Q: What does r2SCAN+rVV10 give for BaSrZr₂O₆ (space group Pmm2) (remark: doubtful)?
A: The hole mass (harmonic mean over directions) is 1.339 m_e.

Q: What does PBEsol give for cubic LaAlO3 (space group Pm-3m) (+2% uniaxial strain along [110])?
A: The energy relative to the unstrained cell is 4.394 meV/atom and the uniaxial stress, positive in tension is 6.721 GPa.

Q: What does PBEsol give for hexagonal YAlO₃ (space group P6₃/mmc)?
A: The energy relative to the Pm-3m structure is -21.52 meV/atom.

Task: estimate the PBE+U result for GdAu₄Ge₂ (space group P4₂/mmc).
Answer: largest spin moment on one atom 6.910 μB

Task: estimate the r2SCAN result for a freestanding sheet of WSeTe (under an in-plane biaxial strain of +1.5%).
Answer: lowest optical phonon at the zone centre (negative if imaginary) 139.8 cm⁻¹

Q: What does MACE-MPA-0 (machine-learned potential) give for MoN (space group P6₃/mmc) (+2% biaxial (0001) strain at constant perpendicular cell length)?
A: The energy relative to the unstrained cell is 21.60 meV/atom and the mean in-plane stress, positive in tension is 16.39 GPa.

Task: estimate the HSE06@PBE result for Ga₅AlN₆ (space group P31m) (+1% axial strain in the [112̄0] direction).
Answer: calculated band gap 3.26 eV

Task: estimate the PBE result for ScLuO₃ (space group P3m1).
Answer: formation energy -3.51 eV/atom